According to DFT-r2SCAN, Be$_{\mathrm{Zn}}$ in sphalerite (zinc sulfide) (1 in 16) has a lattice parameter along the a axis of 5.354 Å, a doped-site bond distance d$_{avg}$, averaged over the 4 nearest neighbours of 2.151 Å and a change in average atomic volume of -1.698 %.
According to PET-MAD-S 1.6+D3(BJ) (machine-learned potential), ZrPtSi (P-62m) (remark: without LO-TO splitting) has a highest-frequency Γ mode without LO–TO splitting of 378 1/cm.